compound, space group, case, theory, result
Ba₂Pb₂Sb₂O, I4/mmm, -, PBEsol, density of states within about 0.2 eV of the Fermi level 0.186 states/eV per atom
Pt₄GeTe₅, R-3m, -, r2SCAN+rVV10, density of states within about 0.2 eV of the Fermi level 0.420 states/eV per atom
V₂MoO₆, P-31m, -, PBEsol, density of states within about 0.2 eV of the Fermi level 0.466 states/eV per atom; spin polarisation near the Fermi level 36.81 %; largest spin moment on one atom 1.287 μB
Zr₃NbAl₂C₂, P3m1, (0001)-plane biaxial strain: +2%, r2SCAN, "density of states within about 0.2 eV of the Fermi level 0.356 states/eV per atom; energy relative to the unstrained cell 10.96 meV/atom; mean in-plane stress, positive in tension 5.280 GPa"
Ta3WSi3, R3m, -, TASK, density of states within about 0.2 eV of the Fermi level 0.456 states/eV per atom
CoPtPd2, Pmmm, -, WC, density of states within about 0.2 eV of the Fermi level 1.147 states/eV per atom; mean Fermi velocity 3.053 10⁵ m/s; spin polarisation near the Fermi level -51.46 %; largest spin moment on one atom 2.054 μB
TiNiGe, P-62m, P = 5 GPa, N12, density of states within about 0.2 eV of the Fermi level 0.637 states/eV per atom
Mn₄Pd₃Ni, I4/mmm, at the lattice parameters of Mn₄Co₃Ni, HSE06, density of states within about 0.2 eV of the Fermi level 0.299 states/eV per atom; spin polarisation near the Fermi level -29.91 %; largest spin moment on one atom 4.041 μB